Calculated properties

compound  symmetry  system  method  remark  result  measured
ZrF  Fm3̄m  treated as non-magnetic  r2SCAN  -  density 6.32 g/cm³; cohesive energy 4.73 eV/atom; states at Fermi level 0.87 per eV per atom  -
BaAl₂O₄  P6₃22  -  r2SCAN  -  shear modulus 40 GPa; Young's modulus 105 GPa  -
Ti2WIn  P4/mmm  -  r²SCAN+rVV10  -  shear modulus 73 GPa; Young's modulus 190 GPa  -
tetragonal perovskite BaTiO₃  -  Sc at the Ti position  r²SCAN, against HSE06's band edges  -  defect's acceptor level, above the valence-band top 0.31 eV; defect's deepest level, from the nearer band edge 0.31 eV  -
ScTaGe  P4/nmm  treated as non-magnetic  r2SCAN  -  density 8.74 g/cm³; cohesive energy 5.95 eV/atom; states at Fermi level 1.059 per eV per atom  -
SrNiGe  Pnma  (001) surface plane, slab: large  r2SCAN  -  adsorption energy of H by r2SCAN -0.29 eV; adsorption energy of CO by r2SCAN -0.56 eV; adsorption energy of H less that of CO by r2SCAN 0.27 eV  -
Hf₂Ta₂C₃  C2/m  -  r2SCAN  -  adsorption energy of O by r2SCAN -3.521 eV  -
TaBO₄  I4₁/amd  -  r²SCAN+rVV10  -  energy of formation -2.99 eV per atom  -
ordered AgIn₀.₁₂₅Ga₀.₈₇₅O₂  C2/m  -  r²SCANh  -  energy of formation -1.40 eV per atom  -
ordered Hf₀.₅Zr₀.₅O₂  P4̄m2  Co at the Hf position  the study of a defect (r²SCAN, against HSE06's band edges)  -  defect's formation energy in mid-gap, under the growth that favours it 0.57 eV  -
Ba2GaTe4  P21/c  -  r²SCAN+rVV10  -  density 5.47 g/cm³; energy above competing phases 13 meV/atom; cohesive energy 3.86 eV/atom  -
BaMg6Ga2  P4/mmm  -  r2SCAN  -  volume 24.4 Å³ per atom  -
CuBe₂GaTe₄  I4̄  -  HSE06  -  calculated least direct gap 1.87 eV  -
1T-NbSe₂  -  -  r²SCAN+rVV10  -  bulk modulus 44 GPa  NbSe2 (P63/mmc): bulk modulus = 41 GPa
Cu2CdSiSe3S  Cm  (001) surface  r²SCAN+rVV10  may be polar  surface energy 1.10 J/m²  -
Cr₃AlB₄  Pmmm  (103) surface plane  r2SCAN  -  surface energy 2.07 J/m²  -